compound	space group	system	method	result
monoclinic Na2IrTaO6	P21/c, #14	-	DFT (r2SCAN)	highest magnetic moment on any atom 0.81 μB; magnetisation μ0M 0.21 T; magnitude of the spin polarisation of the Fermi-level density of states 100 %; magnetic energy difference ΔE = E_other − EFM (lowest-energy other order) 15 meV per magnetic atom
monoclinic La2Nb12W3O37	C2/m, #12	wavelength: 633, thickness: 10	DFT (PBEsol)	minimum plasma energy over polarizations 0.90 eV; plasma frequency anisotropy ωp,mid/ωp,max along the principal axes 0.31; energy width ΔE of the transparent range above the lowest plasmon resonance 0.00 eV; reflectance at 633 nm 27 %; plasmonic figure of merit −ε′/ε″ at 633 nm 0.23; lightness in CIE L*a*b* colour space 43
trigonal AlSi4C4N	P3m1, #156	-	hybrid DFT (HSE06)	theoretical electronic band gap 2.43 eV
tetragonal CrIrTeO6	P42nm, #102	-	hybrid DFT (HSE06)	theoretical electronic band gap 1.81 eV
Pd5Si3	Pbam	-	DFT (r2SCAN)	V/N 14.6 Å³ per atom
cubic RhIrIn2	Fm-3m, #225	-	r2SCAN+rVV10	formation energy per atom -0.34 eV per atom
orthorhombic ScInMoO6	Pbcn, #60	-	r2SCANh	theoretical electronic band gap 3.29 eV
tetragonal HfVSi	P4/nmm, #129	-	G0W0 from r2SCAN	G0W0 electron lifetime at 2 eV 7.5 fs; inelastic mean free path (IMFP) of 2 eV electrons from G₀W₀ 1.9 nm; inelastic mean free path (IMFP) of 5 eV electrons from G₀W₀ 0.6 nm; τh at 2 eV (G₀W₀) 6.3 fs; G0W0 hole inelastic mean free path at 2 eV 1.6 nm
rhombohedral Y6Sc7Te8Se6	R-3, #148	-	DFT (r2SCAN)	shear modulus G 33 GPa; Young's modulus (Y) 86 GPa
hexagonal Zn2Mo3O8	P63mc, #186	temperature: 300	Boltzmann equation in PET-MAD, on a structure that the potential relaxed and DFT didn't	off-diagonal fraction κOD/κL at 300 K (phonon Boltzmann transport, MLFF) 2.92 %; 4-phonon scattering normalised by total scattering for heat-transporting modes at 300 K (phonon Boltzmann equation, MLFF) 4.9 %; MLIP-BTE mean free path Λ50 at 50% thermal conductivity accumulation at 300 K 52.7 nm; a-axis lattice thermal conductivity at 300 K (BTE, machine-learned potential) 10.86 W/mK; κ_lat along the b axis at 300 K from the phonon Boltzmann equation with a machine-learned potential 10.86 W/mK; c-axis phonon thermal conductivity κph at T = 300 K (Boltzmann transport equation, MLFF) 6.23 W/mK
hexagonal Rh3GaBi2 (20-21) surface	P-62m, #189	-	DFT (r2SCAN)	surface energy σ 0.82 J/m^2
pyrochlore scandium disilicate	Fd-3m, #227	-	r2SCAN+rVV10	formation energy per atom -3.45 eV per atom